Simulation summary

formula	symmetry	system	functional	remark	result
Ge1 Hf3 N1	#63	+0.8% biaxial strain in the (100) plane	DFT (PBEsol)	-	average volume per atom 16 Å³/atom
calcium disulphide	#205	-	vdW-DF-C09	-	min. optical phonon freq. at Γ (imag. as negative) 42.74 cm-1
Ba2 Ga1 Zn7	#115	-	PET-OMat-S (machine-learned potential)	-	min. optical phonon freq. at Γ (imag. as negative) 39.45 cm-1
Ba5 Ca2 Sr3 Zn2	#107	I4mm order with 47% unlike pairs	r2SCAN+SOC	-	DOS within ~0.4 eV of EF 1.147 states/eV per atom
Mo1 Nb2 Ni1	#123	-	r2SCAN meta-GGA	-	ρ_calc 9.095 g cm⁻³; average nearest-neighbour interatomic distance 2.717 Å; lattice parameter along the a axis 3.220 Å; cell parameter along the c axis 5.993 Å; average nearest-neighbor distance at the 14-coordinate Ni site 2.896 Å
Hg3 Mg3 Se2 Te4	#156	-	TASK	-	harmonic mean of the directional hole effective masses 0.236 m0
C5H5FIN	#11	-	r2SCAN+D4	doubtful	harmonic mean of the directional hole effective masses 2.433 m0
Rb4 Se1 Te3	#6	+1.5% biaxial strain in the (001) plane	rMS-RPBEl	-	harmonic mean of the directional hole effective masses 0.768 m0